{"compound": "an extra Zn atom in amorphous TaB2", "system": "relaxed from the largest voids, mean over sites", "method": "RPBE on r2SCAN geometries", "remark": "the same calculation in r2SCAN missed its lab check; a learned potential made the glass; other atoms move most in some hops; single hops understate the barrier to diffusion", "Em of the easiest single hop [eV]": 1.51, "saddle-point solution energy of the lowest-barrier hop vs. bulk Zn [eV]": 2.90}
{"compound": "Re atom inserted into amorphous TaC", "system": "largest-void insertion with ionic relaxation, mean of the per-site values", "method": "PBEsol on r2SCAN geometries", "remark": "the same calculation in r2SCAN missed its lab check; a learned potential made the glass; the glass settled further at some sites; other atoms move most in some hops; single hops understate the barrier to diffusion", "Em of the easiest single hop [eV]": 1.48}
{"compound": "Ta atom inserted into amorphous ZrB2", "system": "largest-void insertion with ionic relaxation, mean of the per-site values", "method": "DFT (r2SCAN)", "remark": "this method missed its lab check; a learned potential made the glass; other atoms move most in some hops; single hops understate the barrier to diffusion", "Em of the easiest single hop [eV]": 2.63, "saddle-point solution energy of the lowest-barrier hop vs. bulk Ta [eV]": 3.05}
{"compound": "Cu atom inserted into amorphous W4N", "system": "largest-void insertion with ionic relaxation, mean of the per-site values", "method": "DFT (r2SCAN)", "remark": "this method missed its lab check; a learned potential made the glass; single hops understate the barrier to diffusion", "Em of the easiest single hop [eV]": 1.59}